[r2SCAN meta-GGA] Fe8 Pt1 Ti3 (#156): mean Ti Bader volume = 10.5 Å3, mean Fe Bader volume = 13.2 Å3, mean Pt Bader volume = 20.7 Å3
[r2SCAN meta-GGA] Au1 C2 Si1 Ta4 (#187): density of states at the Fermi level with spin-orbit coupling = 0.38 per eV per atom
[r2SCAN meta-GGA] Ba3 Rh4 Sn4 (#217): closest Rh–Sn contact distance = 2.66 Å, closest Ba–Sn contact distance = 3.39 Å
[r2SCAN+rVV10] Ba1 I6 Sr2 (#12): Sr quadrupolar coupling magnitude = 12.3 MHz, maximum strontium nuclear quadrupole resonance (NQR) frequency = 2.06 MHz
[r2SCAN meta-GGA] Ca1 Co1 Ge2 Rh1 (#119): Ge quadrupolar coupling magnitude = 28.8 MHz, maximum germanium nuclear quadrupole resonance (NQR) frequency = 4.78 MHz
[r2SCAN meta-GGA] Ba1 Cu1 Lu1 S3 (#63): Lu quadrupolar coupling magnitude = 291 MHz, maximum lutetium nuclear quadrupole resonance (NQR) frequency = 62.2 MHz, main component Vzz of the EFG tensor at Cu = -1.30 ×10²¹ V/m², EFG asymmetry parameter η at the Cu site = 0.61, Cu quadrupolar coupling magnitude = 6.94 MHz, maximum copper nuclear quadrupole resonance (NQR) frequency = 3.68 MHz
[HSE06 hybrid DFT] Mg1 Ni1 O2 (#166): computed band gap = 5.13 eV
[r2SCAN meta-GGA] Ca1 P3 Ru4 (#123): bulk modulus B = 105 GPa